Calculated properties

formula	space group	case	functional	perpendicular relaxation of the outermost silver atoms away from the slab's central plane [angstrom]
(101)-oriented AgHg2InS4 surface	I-42m, #121	top layer half a layer of Ag, then S	r²SCAN+rVV10	-1.04